reaction Ni(EtCp)2* → Ni(EtCp)* + (EtCp)* on Al/Ni-terminated NiAl(110) precovered with 11.0 H per nm², simulation cell of 1.64 nm² in the surface plane
functional: rev-vdW-DF2
remark: this method missed its lab check on clean surfaces' barriers; any barrier to entering the layer is left out
apparent activation barrier, referenced to the gas-phase reactant: -0.28 eV

bismuth adatom on molybdenum (211)
functional: r²SCAN+rVV10
remark: the slab's magnetism may be an artefact
shortest adatom–Mo bond length at the saddle point of the hop with the lowest activation energy: 2.86 Å
perpendicular height at the transition state for the most favourable hop, referenced to the clean surface's highest atom: 1.71 Å
QTAIM (Bader) charge at the saddle point of the lowest-barrier hop: -0.34 e
abs(μ_spin) on the adatom (Hirshfeld, easiest-hop saddle): 0.01 Bohr magnetons

cation–anion codoped Pca2₁ Hf0.5Zr0.5O2 (Sc on 6.25% of cation sites, H on 3.12% of anion sites), fully relaxed at zero stress, one Hf15Zr15Sc2O62H2 special quasirandom structure, uniform switching path that exchanges the polar and spacer layers
functional: HSE06 on r²SCAN+rVV10 geometries
remark: another path to the same state is lower
calculated energy band gap (at the transition state): 5.9 eV

am-In2O3, O atom (bonded to 4 In at 2.11 to 2.26 Å) (the higher in coupling of 2 such), pristine, quenched model 6
functional: r2SCAN meta-GGA
remark: such values missed their lab check; a learned potential made the glass
¹⁷O QCC (C_Q): -0.98 MHz
EFG asymmetry parameter η: 0.72

a single W adatom on one layer of pseudomorphic Cu on Rh(111)
functional: DFT (PBEsol)
remark: the added element's arrangement is assumed
shortest adatom–Cu bond length at the saddle point of the hop with the lowest activation energy: 2.32 Å
perpendicular height at the transition state for the most favourable hop, referenced to the clean surface's highest atom: 1.54 Å
QTAIM (Bader) charge at the saddle point of the lowest-barrier hop: 0.36 e
abs(μ_spin) on the adatom (Hirshfeld, easiest-hop saddle): 1.92 Bohr magnetons

substitutional nitrogen (N_O) near the interface in an amorphous HfO2-on-In3GaZn2O8 stack, both layers amorphous, at a depth of 6.4 Å in amorphous In3GaZn2O8 from interface 1, with 1 Ga, 2 In and 1 Zn nearest neighbors
functional: HSE06 hybrid DFT
remark: one site in one model; its depth differs with its charge
total spin magnetic moment (q = +5): 0.00 Bohr magnetons
minimum bond length at the N atom (N–O bond), charge state +5: 1.210 Å
intrinsic atomic orbital charge, N atom, q = +5: 0.30 e

non-crystalline In–Ga–Zn oxide with [In]:[Ga]:[Zn] = 4:2:3, O vacancy holding one H (charge 0; as H on metal; the missing O was bonded to 3 In and 1 Zn; nearest metals In at 1.9 Å, In at 2.4 Å, Zn at 2.5 Å, In at 2.6 Å and Zn at 3.6 Å)
functional: HSE06 on r²SCAN geometries
remark: not checked against measurements; a learned potential made the glass; it may ionize in a larger cell; this form is never the stable one in HSE06
square root of the second central moment of the full EPR spectrum due to In, Ga and H hyperfine interactions: 706.0 mT
standard deviation of the full EPR spectrum due to In, Ga and H hyperfine splittings excluding the largest-contributing nucleus: 23.3 mT
participation ratio (PR) of the spin density as a fraction of a roughly 170-atom cell: 0.022

Si-C scission of SiF3-CF3 by F⁻ in water, modelling a low-k film before or after plasma exposure, microsolvated by 3 extra waters, 1 mol/L etchant, associative route
functional: LC-ωPBE-D3(BJ)/SMD//B3LYP-D4
remark: this method missed its lab check
Gibbs free energy at 25 °C of adduct intermediate Int1 referenced to the infinitely separated reactants: -77.6 kJ mol⁻¹
Gibbs energy at 25 °C of the second transition state, where the silicon–oxygen bond forms, referenced to infinitely separated reactants: -63.7 kJ mol⁻¹
free energy of intermediate 2 (an adduct) with respect to the isolated reactants at 25 °C: -91.9 kJ mol⁻¹
G_rel(TS3) referenced to separated reactants, Si-C bond cleavage plus H transfer, 25 °C: 31.4 kJ mol⁻¹
free energy of the product complex with respect to the isolated reactants at 25 °C: -172.9 kJ mol⁻¹

H-terminated Ge(111) (one H per surface Ge atom), ordered monolayer of the alkene C20H40 (Ge-H* + R-CH=CH2 → Ge-CH2CH2R*, R = octadecyl)
functional: r²SCAN+rVV10 on rev-vdW-DF2 geometries
remark: this kind of calculation missed its lab check
surface coverage giving the lowest energy per molecule, out of 3.61 and 4.81: 4.81 molecules/nm²

In2O3 (Ia-3) doped with antimony to 9.5×10²⁰ cm⁻³ (3.12% of the indium sites), dopants: neutral and periodic, site neighbors: 6 O, lattice: undoped r2SCAN, site symmetry: -3, SOC: off
functional: TASK on r²SCAN geometries
remark: not checked against measurements; another form is close in energy, and other methods may prefer it
Fermi energy referenced to the CBM (RBA, dopant-free host, same electron density): 1.593 eV
Fermi-level DOS of the undoped crystal in the rigid-band approximation (RBA) at the same electron density n: 2.4e+21 per eV per cm³

amorphous Ga-Zn mixed oxide with a molar Ga-to-Zn ratio of 5:1, O atom (bonded to 2 Ga and 2 Zn; 2.92 Å from the defect) at interstitial H (charge +1; as a hydroxyl; nearest metals Ga at 2.4 Å, Zn at 2.6 Å, Ga at 2.6 Å, Zn at 3.1 Å and Ga at 3.1 Å)
functional: HSE06 on r²SCAN geometries
remark: such values missed their lab check; a learned potential made the glass; includes a lasting rearrangement of the glass
¹⁷O QCC (C_Q): 3.37 MHz

non-crystalline In–Ga–Zn oxide with [In]:[Ga]:[Zn] = 2:1:3, O atom (bonded to 2 In, 1 Ga and 1 Zn; 3.75 Å from the defect) at interstitial H (charge -1; as H on metal; nearest metals Zn at 1.7 Å, In at 1.8 Å, Zn at 2.7 Å, Zn at 2.8 Å and Zn at 3.0 Å)
functional: LAK on r²SCAN geometries
remark: such values missed their lab check; a learned potential made the glass; usually not the lowest form at this charge; includes a lasting rearrangement of the glass
¹⁷O QCC (C_Q): 3.09 MHz